Within HSEsol, a (11-20) slab of TiCoSi4 (R-3m) (film thickness 3.6 Å) is found to have a work function Φ of 4.68 eV. A (11-20) slab of ScRu2CoGa4 (R-3m) (film thickness 4.2 Å) was studied in r2SCAN+rVV10, where its work function Φ equals 4.02 eV.